With r²SCAN, we obtain for Sn$_{3}$GeSi$_{2}$ (Imm2) an E$_{f}$ of 0.13 eV per atom.
Calculations on HfTaSi (Ima2) with PBEsol yield a room-temperature resistivity of 28.0 μΩ·cm.
With HSE06+D3(BJ), we obtain for Y$_{3}$Ge$_{2}$ (R$\bar{3}$m) a volume of 28.5 Å³/atom.
With r²SCAN, we obtain for Sb$_{4}$AlNAs$_{4}$ (I$\bar{4}$) (uniaxially strained by -0.5% along [110]) a volume of 24.9 Å³/atom.
With optB86b-vdW, we obtain for Cu$_{9}$SnRh$_{2}$ (Immm) (remark: doubtful: it includes the strain energy of another functional's geometry) an E$_{f}$ of 0.03 eV per atom.
With PBEsol, we obtain for CsRb$_{2}$Ir$_{3}$S$_{6}$ (Cm) (under biaxial strain of +2% in the (001) plane) a lowest q = 0 optical phonon frequency ν$_{opt}$ (minus sign if imaginary) of 71.95 cm^-1.
Calculations on Ba$_{2}$Ca$_{6}$Zn$_{3}$Ag (I4mm) with PBEsol yield an E$_{f}$ of -0.14 eV per atom.
With r²SCAN, we obtain for Hf$_{2}$Mo$_{2}$C$_{3}$N (Pmmm) an electronic density of states near the Fermi level (within about 0.2 eV) of 0.282 states/eV per atom.
Calculations on Fr$_{3}$CsBr$_{4}$Cl$_{4}$ (Amm2) with SOGGA yield a volume of 40.9 Å³/atom.
Calculations on ScAs$_{3}$Se$_{6}$ (R3m) with PET-OMAD-S+D3(BJ) (machine-learned potential) (remark: without LO-TO splitting) yield an ω$_{max}$(Γ) of 304 cm^-1.
With PBEsol+DMFT, we obtain for rhombohedral BiFeO$_{3}$ (R3c) (under uniaxial strain of -1.5% in the [0001] direction, other dimensions fixed) a largest long-lived d-shell local moment in the paramagnetic state of 4.681 μ_B and a maximum short-time (τ = 0) d-shell moment of 4.710 μ_B.
Calculations on Ge9Sn5 (R3m) with LDA (remark: doubtful: it includes the strain energy of another functional's geometry) yield an E$_{f}$ of 0.04 eV per atom.